r2SCAN+rVV10 predicts that Ta3SeI4Br3 in P3m1, trigonal has an EFG tensor eigenvalue V_zz for Ta of -19.8 ×10²¹ V/m², an EFG asymmetry parameter η at the Ta site of 0.08, a magnitude of the Ta quadrupole coupling constant of 1517 MHz, a highest nuclear quadrupole resonance frequency of tantalum of 325 MHz, an EFG tensor eigenvalue V_zz for Se of -1.25 ×10²¹ V/m² and an EFG asymmetry parameter η at the Se site of 0.00.
DFT-r2SCAN gives the Ca-Mg-Au-Ga compound CaMgAuGa in Cmc21, orthorhombic an EFG tensor eigenvalue V_zz for Ca of 2.61 ×10²¹ V/m², an EFG asymmetry parameter η at the Ca site of 0.60, a magnitude of the Ca quadrupole coupling constant of 2.58 MHz, a highest nuclear quadrupole resonance frequency of calcium of 0.532 MHz, an EFG tensor eigenvalue V_zz for Mg of 0.99 ×10²¹ V/m² and an EFG asymmetry parameter η at the Mg site of 0.43.
DFT-r2SCAN predicts that the Mg-Ru-Ga compound MgRu2Ga2 in P4/mbm, tetragonal has an EFG tensor eigenvalue V_zz for Mg of 3.57 ×10²¹ V/m², an EFG asymmetry parameter η at the Mg site of 0.00, a magnitude of the Mg quadrupole coupling constant of 17.2 MHz, a highest nuclear quadrupole resonance frequency of magnesium of 5.16 MHz, an EFG tensor eigenvalue V_zz for Ru of 2.02 ×10²¹ V/m² and an EFG asymmetry parameter η at the Ru site of 0.77.
r2SCAN+U gives thallium iron tin oxide (TlFe2SnO6) in P1, triclinic an EFG tensor eigenvalue V_zz for Tl of 26.1 ×10²¹ V/m², an EFG asymmetry parameter η at the Tl site of 0.13, an EFG tensor eigenvalue V_zz for Sn of 3.65 ×10²¹ V/m² and an EFG asymmetry parameter η at the Sn site of 0.47.
DFT-r2SCAN gives the Nb-W-Mn compound Nb2WMn in P4/mmm, tetragonal an EFG tensor eigenvalue V_zz for Mn of -1.95 ×10²¹ V/m², an EFG asymmetry parameter η at the Mn site of 0.00, a magnitude of the Mn quadrupole coupling constant of 15.5 MHz and a highest nuclear quadrupole resonance frequency of manganese of 4.66 MHz.
DFT-r2SCAN predicts that ordered V3W0.5Mo1.5 in P21/m, monoclinic has an EFG tensor eigenvalue V_zz for W of 2.82 ×10²¹ V/m² and an EFG asymmetry parameter η at the W site of 0.13.
r2SCAN+rVV10 gives LiReCl6 in C2/m an EFG tensor eigenvalue V_zz for Li of -0.06 ×10²¹ V/m², an EFG asymmetry parameter η at the Li site of 0.81, a magnitude of the Li quadrupole coupling constant of 0.058 MHz, a highest nuclear quadrupole resonance frequency of lithium of 0.032 MHz, an EFG tensor eigenvalue V_zz for Re of -22.1 ×10²¹ V/m² and an EFG asymmetry parameter η at the Re site of 0.42.
DFT-r2SCAN predicts that silver manganese sulfide (AgMn2S4) in P2/m, monoclinic has an EFG tensor eigenvalue V_zz for Ag of -5.07 ×10²¹ V/m² and an EFG asymmetry parameter η at the Ag site of 0.51.
DFT-r2SCAN gives yttrium gallium silicide (Y4Ga2Si5) in P2/m, monoclinic an EFG tensor eigenvalue V_zz for Ga of 1.78 ×10²¹ V/m², an EFG asymmetry parameter η at the Ga site of 0.29, a magnitude of the Ga quadrupole coupling constant of 7.36 MHz and a highest nuclear quadrupole resonance frequency of gallium of 3.73 MHz.
r2SCAN+U predicts that Li2CoP4O12 in C2/c, monoclinic has an EFG tensor eigenvalue V_zz for Li of -0.175 ×10²¹ V/m², an EFG asymmetry parameter η at the Li site of 0.79, a magnitude of the Li quadrupole coupling constant of 0.170 MHz, a highest nuclear quadrupole resonance frequency of lithium of 0.093 MHz, an EFG tensor eigenvalue V_zz for Co of 9.81 ×10²¹ V/m² and an EFG asymmetry parameter η at the Co site of 0.31.
DFT-r2SCAN gives the Y-Rh-Zn-In compound Y2Rh5Zn2In in P4/mbm, tetragonal an EFG tensor eigenvalue V_zz for Y of -4.10 ×10²¹ V/m², an EFG asymmetry parameter η at the Y site of 0.21, an EFG tensor eigenvalue V_zz for Zn of -5.02 ×10²¹ V/m², an EFG asymmetry parameter η at the Zn site of 0.37, a magnitude of the Zn quadrupole coupling constant of 14.8 MHz and a highest nuclear quadrupole resonance frequency of zinc of 4.33 MHz.
DFT-r2SCAN gives Bi2ClF5 in Immm, orthorhombic an EFG tensor eigenvalue V_zz for Bi of 9.23 ×10²¹ V/m², an EFG asymmetry parameter η at the Bi site of 0.87, a magnitude of the Bi quadrupole coupling constant of 94.1 MHz, a highest nuclear quadrupole resonance frequency of bismuth of 14.7 MHz, an EFG tensor eigenvalue V_zz for Cl of -8.90 ×10²¹ V/m² and an EFG asymmetry parameter η at the Cl site of 0.18.